Calculations on S_O near the a-HfO$_2$/monolayer MoS$_2$ interface (3-coordinated site (all Hf) in amorphous HfO$_2$, 0.9 Å away from interface 2) with TASK (remark: one site in one model; a metastable level in HSE06; includes a wider rearrangement of the stack; the same calculation in HSE06 missed its lab check) yield a trap level E$_t$(+1/0) measured from E$_V$ of the MoS$_2$ monolayer of 0.80 eV. Calculations on a Hf atom (bonded to 6 O at 1.98 to 2.34 Å; 2.3 Å from the defect's centre; 0.8 Å into the amorphous HfO2 from the interface) at an O vacancy (charge 0; 1.9 Å into the amorphous HfO2 from the interface) in a stack of amorphous HfO2 on amorphous InGaZnO4 with r²SCAN ΔSCF on HSE06 geometries (remark: atoms' shifts narrowly missed their lab check; one small model of the interface; includes a wider rearrangement of the stack; atoms move off their sites; the carrier is trapped on other atoms nearby; the frozen core made Hf's shifts 21% too large in test molecules) yield a Hf 4f chemical shift from the average binding energy in the bulk-like region of the amorphous HfO$_2$ in the absence of the defect of -0.44 eV. Calculations on an ordered monolayer of the carboxylic acid C12H24O2 (R-COOH → RCOO* + ½ H2, R = undecyl) on bare Ag(111) substrate with BEEF-vdW on rev-vdW-DF2 geometries (remark: this kind of calculation missed its lab check) yield a surface coverage that minimizes the energy per molecule (out of 3.97, 4.63 and 5.56) of 4.63 molecules/nm². Calculations on the band of the bend of OH bonded to two Al (the highest in wavenumber of 3 such; one mode per cell) at the reacting site after the step O-H* + SiPh(OMe)3 → O-SiPh(OMe)2* + MeOH on hydroxylated α-Al$_2$O$_3$(0001) with a bridging OH density of 15.3 nm⁻² (1.4 nm² per periodic cell) with rev-vdW-DF2 (remark: such values missed their lab check in r2SCAN+rVV10; the product may have lower forms) yield a harmonic normal-mode frequency of 987 1/cm. With r²SCAN-D4/SMD//B3LYP-D4, we obtain for the aqueous-phase reaction of Sc(OH)$_2$(NHScF$_2$(H$_2$O))(H$_2$O) with H$_2$O$_2$ to give ScF$_2$(OOH)(H$_2$O) and Sc(OH)$_2$(NH$_2$)(H$_2$O) (1 M undissociated species in pure water, implicit solvent only) (remark: checked against only a few measurements) a ΔG at 25 °C of -68.9 kJ mol⁻¹. Calculations on the $\mathrm{Lu_{Hf}}$-$\mathrm{In_{Hf}}$ associate in monoclinic HfO$_2$ in P2$_1$/c, no. 14 (charge -1, spin 1/2, about C1 symmetry, nucleus: Hf with 7 O at 2.05 to 2.21 Å, 2.1 Å from the atom with the most spin) with r²SCAN on HSE06 geometries (remark: this charge is never the stable one; the isotropic part lacks core polarization) yield an isotropic hyperfine coupling constant of ¹⁷⁷Hf of -20.9 MHz and a ¹⁷⁷Hf dipolar HFC A$_{dip}$ (A∥ = A$_{iso}$ + 2A_dip) of -0.69 MHz. With PBEsol ΔSCF on r²SCAN geometries, we obtain for the $\mathrm{C_{i}}$-$\mathrm{Sc_{Si}}$ associate in 4H-SiC (4H polytype, charge -1, on the Si site with 4 C at 1.88 to 1.89 Å and the C site with 4 Si at 1.89 Å, atom: C with 3 Si at 1.80 to 1.81 Å and 1 Sc at 2.14 Å, 2.1 Å from the defect) (remark: such values missed their lab check) a ΔE$_B$(C 1s) relative to the same site in the perfect lattice of -1.69 eV and a C 1s binding energy minus its site-averaged value in the defect-free lattice of -1.71 eV. With r²SCAN + transition-state theory, we obtain for an extra H atom placed interstitially in amorphous In-Ga-Sn-Zn oxide with In:Ga:Sn:Zn = 2:1:1:2 (number of atoms: 145, sample index: 1) (remark: a learned potential made the glass; the activation energy is too high, to judge by measurements on In-Ga-Zn oxides) a diffusion activation energy of the defect (charge state +1, 100–400 °C) of 1.25 eV and a lg(D$_0$ / cm² s⁻¹), charge state +1, Arrhenius fit over 100–400 °C of -1.4. Calculations on the O vacancy in ZnInGaO$_4$ in R3m, no. 160 (1 × 10²⁰ cm⁻³ defects of charge +2 on oxygen sites surrounded by 1 Zn and 3 In, ordered structural model, phonon scattering by carriers ignored) with PBEsol (partly with r²SCAN force constants) + T-matrix and Boltzmann transport (remark: the same calculation in r2SCAN missed its lab check on dopants that give free carriers; the defect's scattering is probably a little low; the real, disordered material conducts heat much less well; a lower structure may have been missed; this charge state may not be the stable one) yield an average rate of phonon scattering by defects at 1.5 THz of 3.5 ns⁻¹ and an average rate of phonon scattering by defects at 2 THz of 20 ns⁻¹. With r²SCAN-D4//ωB97X-D3(BJ), we obtain for the gas-phase protolysis ReF6 + CH3CH(CH3)OH → Re(CH3CH(CH3)O)F5 + HF (remark: the same calculation in ωB97M-V missed its lab check on activation energies; strong spin-orbit coupling is left out) a doublet TS enthalpy relative to isolated reactants (T = 298 K) of 17.6 kJ mol⁻¹. Calculations on HCO adsorbed on Ru(0001) precovered with 1.9 chd per nm² (1.59 nm² cell, chd: 1,3-cyclohexadiene) with r²SCAN+rVV10//rev-vdW-DF2 (remark: the same calculation in rev-vdW-DF2 missed its lab check on clean surfaces; an adsorbed state may be short-lived) yield an energy of formation from CH$_4$(g), H$_2$O(g) and H$_2$(g) of 1.24 eV. With r²SCAN+rVV10, we obtain for polar orthorhombic (Pca21) HfO2 with Y on 6.25% of the cation sites and V on 6.25% of the cation sites (stress-free, one quasi-random Hf28Y2V2O64 cell, uniform polarization reversal with oxygen crossing the cation planes, through Pbcm) a volume per cation site (TS) of 32.36 Å3 and a computed E$_{gap}$ (at the transition state) of 2.04 eV.